Calculations on a C atom (in C2H6N; bonded to 3 H and N; 1.7 Å above the adsorbate-free surface's top heavy atom) of reacted Ti(NMe2)4 (split into C6H18N3Ti (on N and Si) and C2H6N (on Si)) on pristine β-Si3N4(0001) (adsorbate coverage of 0.67 per nm²) with PBEsol ΔSCF on r2SCAN+rVV10 geometries (remark: its lab check passed, but had no case like this; the surface is metastable, as it has a lower form; other products may be lower) yield a BE(C 1s) relative to E_vac of the surface prior to adsorption (single-line experimental calibration) of 290.39 eV.

Calculations on a C atom (in C6H15O3Ti; bonded to 3 H and C; one of 4 alike) of the adsorbed product of the step O-Ti(OiPr)3* + H2O → O-Ti(OH)(OiPr)2* + iPrOH (earlier: Ti(OiPr)4 binds at O-H and loses OiPr as iPrOH) on a-InGaZnO4 functionalized with OH at 6.9 groups/nm² (adsorbate coverage of 0.86 per nm²) with HSE06 ΔSCF on r2SCAN+rVV10 geometries (remark: its lab check passed, but had no case like this; one small patch, and a learned potential made the glass; the surface is metastable, as it has a lower form; the product may have lower forms) yield a BE(C 1s) relative to E_vac of the surface prior to adsorption (single-line experimental calibration) of 289.86 eV.

With PBEsol ΔSCF on r2SCAN+rVV10 geometries, we obtain for a C atom (in C6H17HfN2O; bonded to 3 H and N; one of 2 alike) of the adsorbed product of the step O-Hf(NEtMe)3* + H2O → O-Hf(NEtMe)2(OH)* + HNEtMe (earlier: Hf(NEtMe)4 binds at O-H and loses NEtMe as HNEtMe) on hydroxylated (001) surface of monoclinic ZrO2 with 7.5 bridging OH groups per nm² (adsorbate coverage of 0.93 per nm²) (remark: its lab check passed, but had no case like this; the product may have lower forms) a BE(C 1s) relative to E_vac of the surface prior to adsorption (single-line experimental calibration) of 290.13 eV.

Calculations on a C atom (in C8H10O2Ru; bonded to 3 H and C; one of 2 alike) of the adsorbed product of the step Ru(dmbd)(CO)3 → Ru(dmbd)(CO)2* + CO (dmbd = 2,3-dimethylbutadiene) on hydroxylated monoclinic HfO2(-111), with 2.3 terminal OH and 2.3 bridging OH per nm² (coverage 0.76 per nm²) with PBEsol ΔSCF on r2SCAN+rVV10 geometries (remark: its lab check passed, but had no case like this; the product may have lower forms) yield a BE(C 1s) relative to E_vac of the surface prior to adsorption (single-line experimental calibration) of 289.72 eV.

With RPBE ΔSCF on r2SCAN+rVV10 geometries, we obtain for a C atom (bonded to O and Co; one of 2 alike) of intact adsorbed CoCp(CO)2 on bare Al(111) (coverage 0.91 per nm²) (remark: its lab check passed, but had no case like this; partly dissociated, with a bond stretched by over 18%) a C 1s BE (vs. EF, one-point calibration to experiment) of 285.97 eV.

With r2SCAN ΔSCF on r2SCAN+rVV10 geometries, we obtain for a C atom (in C3H9Si; bonded to 3 H and Si; C-Si 1.85 Å) of reacted SiMe3Cl (split into C3H9Si (on O) and Cl (on Y)) on fluorinated bixbyite Y2O3(111) at a bridging F coverage of 3.1 nm⁻² (adsorbate coverage of 0.52 per nm²) (remark: its lab check passed, but had no case like this; other products may be lower) a BE(C 1s) relative to E_vac of the surface prior to adsorption (single-line experimental calibration) of 288.97 eV.

With r2SCAN ΔSCF on r2SCAN+rVV10 geometries, we obtain for a C atom (in C9H17HfN2; bonded to 3 H and N; 2.7 Å above the adsorbate-free surface's top heavy atom; one of 2 alike) of reacted HfCp(NMe2)3 (split into C9H17HfN2 (on Al and N) and C2H6N (on Al)) on clean AlN(10-10) surface (adsorbate coverage of 0.59 per nm²) (remark: its lab check passed, but had no case like this; other products may be lower) a BE(C 1s) relative to E_vac of the surface prior to adsorption (single-line experimental calibration) of 290.37 eV.

With r2SCAN ΔSCF on r2SCAN+rVV10 geometries, we obtain for a C atom (in C10H14CuO4; bonded to H and 2 C, and to Cu of the surface) of the adsorbed product of the step Cu(acac)2 → Cu(acac)* + acac* on clean Cu(111) (adsorbate coverage of 1.14 per nm²) (remark: its lab check passed, but had no case like this; the product may have lower forms) a C 1s BE (vs. EF, one-point calibration to experiment) of 283.86 eV.

Calculations on a C atom (in C8H25N4Zr; bonded to 3 H and N; one of 8 alike) of reacted Zr(NMe2)4 (turned into C8H25N4Zr (with H from the slab, on O)) on amorphous Al2O3 with 7.2 OH per nm² (coverage 0.45 per nm²) with HSE06 ΔSCF on r2SCAN+rVV10 geometries (remark: its lab check passed, but had no case like this; one small patch, and a learned potential made the glass; the surface is metastable, as it has a lower form; other products may be lower) yield a BE(C 1s) relative to E_vac of the surface prior to adsorption (single-line experimental calibration) of 290.35 eV.

Calculations on a C atom (bonded to 3 H and C) of intact adsorbed Pt(MeCp)Me3 on clean GaAs(110) surface (adsorbate coverage of 0.74 per nm²) with PBEsol ΔSCF on r2SCAN+rVV10 geometries (remark: its lab check passed, but had no case like this; partly dissociated, with a bond stretched by over 18%) yield a BE(C 1s) relative to E_vac of the surface prior to adsorption (single-line experimental calibration) of 289.86 eV.

With HSE06 ΔSCF on r2SCAN+rVV10 geometries, we obtain for a C atom (in C2H5OZn; bonded to 2 H, O and C) of the adsorbed product of the step O-ZnEt* + N2O → O-Zn(OEt)* + N2 (earlier: ZnEt2 binds at O-H and loses Et as C2H6) on hydroxylated wurtzite ZnO(0001) with a bridging OH density of 5.6 × 10¹⁴ cm⁻² (adsorbate coverage of 0.92 per nm²) (remark: its lab check passed, but had no case like this; the slab has an unscreened polarization field; the slab's own field lowers the top's lines by roughly 0.2 eV against the substrate's; the product may have lower forms) a BE(C 1s) relative to E_vac of the surface prior to adsorption (single-line experimental calibration) of 289.31 eV.

With r2SCAN ΔSCF on r2SCAN+rVV10 geometries, we obtain for a C atom (bonded to 3 H and C; one of 8 alike) of intact adsorbed Hf(NEt2)4 on amorphous SiO2 with 4.1 F per nm² (coverage 0.69 per nm²) (remark: its lab check passed, but had no case like this; one small patch, and a learned potential made the glass; the surface is metastable, as it has a lower form) a BE(C 1s) relative to E_vac of the surface prior to adsorption (single-line experimental calibration) of 290.40 eV.

With HSE06 ΔSCF on r2SCAN+rVV10 geometries, we obtain for a C atom (bonded to 3 C) of intact adsorbed Ru(EtCp)2 on bare Ge(100) in the p(2×2) buckled-dimer reconstruction (adsorbate coverage of 0.78 per nm²) (remark: its lab check passed, but had no case like this; partly dissociated, with a bond stretched by over 18%; less sure, as electrons probably drifted into a level that the hole pulls down) a BE(C 1s) relative to E_vac of the surface prior to adsorption (single-line experimental calibration) of 289.48 eV.

Calculations on a C atom (in C5H7O2; bonded to O and 3 C; one of 2 alike) of reacted acetylacetone (enol) (split into C5H7O2 (on C and Si) and H (on C)) on non-passivated (11-20) surface of 4H-SiC (adsorbate coverage of 0.93 per nm²) with HSE06 ΔSCF on r2SCAN+rVV10 geometries (remark: other products may be lower) yield a BE(C 1s) relative to E_vac of the surface prior to adsorption (single-line experimental calibration) of 291.17 eV and a ΔEB(C 1s) relative to the substrate line of 3.27 eV.

With r2SCAN ΔSCF on r2SCAN+rVV10 geometries, we obtain for a C atom (bonded to 2 H and C, and to 2 Ru of the surface) of intact adsorbed C2H2 on H_fcc/Ru(0001) at θ_H = 1 (adsorbate coverage of 0.99 per nm²) (remark: at best metastable, as a reacted form is lower; a bond of the surface opens) a C 1s BE (vs. EF, one-point calibration to experiment) of 283.94 eV.

With HSE06 ΔSCF on r2SCAN+rVV10 geometries, we obtain for a C atom (in C2H6In; bonded to 3 H and In; one of 2 alike) of the adsorbed product of the step N-H* + InMe3 → N-InMe2* + CH4 on Si(100)-(2×1), with one NH2 and one H on each dimer, and every NH2 on the same side of the row (coverage 0.85 per nm²) (remark: its lab check passed, but had no case like this; the product may have lower forms) a BE(C 1s) relative to E_vac of the surface prior to adsorption (single-line experimental calibration) of 287.99 eV.

With RPBE ΔSCF on r2SCAN+rVV10 geometries, we obtain for a C atom (bonded to N and 3 C; one of 2 alike) of intact adsorbed SiH2(NHtBu)2 on bare cubic TaN(100), distorted (coverage 0.65 per nm²) (remark: its lab check passed, but had no case like this; the thin slab distorts; the surface is metastable, as it has a lower form; the slab is probably too thin, so it may be 0.4 eV off; the hole is probably overscreened in this small cell) a C 1s BE (vs. EF, one-point calibration to experiment) of 287.55 eV.

Calculations on a C atom (in C8H13Pt; bonded to 3 C, and to N of the surface) of reacted Pt(MeCp)Me3 (split into C8H13Pt (on Ga and N) and CH3 (on Ga)) on bare GaN(10-10) (coverage 1.01 per nm²) with PBEsol ΔSCF on r2SCAN+rVV10 geometries (remark: its lab check passed, but had no case like this; other products may be lower) yield a BE(C 1s) relative to E_vac of the surface prior to adsorption (single-line experimental calibration) of 291.63 eV.

With HSE06 ΔSCF on r2SCAN+rVV10 geometries, we obtain for a C atom (in CH3In; bonded to 3 H and In) of reacted InMe3 (split into CH3In (on Ge and Si), CH3 (on Ge) and CH3 (on Si)) on buckled-dimer Si0.5Ge0.5(100)p(2×2) surface without adsorbates (adsorbate coverage of 0.82 per nm²) (remark: its lab check passed, but had no case like this; one random arrangement of the alloy; other products may be lower) a BE(C 1s) relative to E_vac of the surface prior to adsorption (single-line experimental calibration) of 288.50 eV.

With RPBE ΔSCF on r2SCAN+rVV10 geometries, we obtain for a C atom (bonded to H and 2 C, and to 3 Co of the surface) of intact adsorbed CoCp2 on clean Co(0001) (adsorbate coverage of 1.19 per nm²) (remark: its lab check passed, but had no case like this; partly dissociated, with a bond stretched by over 18%; at best metastable, as a reacted form is lower) a C 1s BE (vs. EF, one-point calibration to experiment) of 284.57 eV.

With PBEsol ΔSCF on r2SCAN+rVV10 geometries, we obtain for a C atom (bonded to O and 2 C) of intact adsorbed acetone on pristine anatase TiO2(101) (adsorbate coverage of 0.86 per nm²) (remark: less sure, as electrons probably drifted into a level that the hole pulls down) a BE(C 1s) relative to E_vac of the surface prior to adsorption (single-line experimental calibration) of 293.64 eV.

With r2SCAN ΔSCF on r2SCAN+rVV10 geometries, we obtain for a C atom (bonded to O and Co, and to 2 Ru and Al of the surface; one of 2 alike) of intact adsorbed dicobalt hexacarbonyl tert-butylacetylene on bare RuAl(110) (coverage 1.00 per nm²) (remark: its lab check passed, but had no case like this; partly dissociated, with a bond stretched by over 18%; at best metastable, as a reacted form is lower) a C 1s BE (vs. EF, one-point calibration to experiment) of 285.35 eV.

With RPBE ΔSCF on r2SCAN+rVV10 geometries, we obtain for a C atom (in C5O5W; bonded to O and W; one of 5 alike) of the adsorbed product of the step W(CO)6 → W(CO)5* + CO* on bare TiN(100) (coverage 0.86 per nm²) (remark: its lab check passed, but had no case like this; the program warned about the relaxation's electronic state; the product may have lower forms) a C 1s BE (vs. EF, one-point calibration to experiment) of 285.56 eV.

Calculations on a C atom (bonded to H and 2 C, and to Rh of the surface; one of 4 alike) of intact adsorbed RuCp2 on clean Rh(111) (adsorbate coverage of 1.01 per nm²) with PBEsol ΔSCF on r2SCAN+rVV10 geometries (remark: its lab check passed, but had no case like this; partly dissociated, with a bond stretched by over 18%; at best metastable, as a reacted form is lower) yield a C 1s BE (vs. EF, one-point calibration to experiment) of 283.83 eV.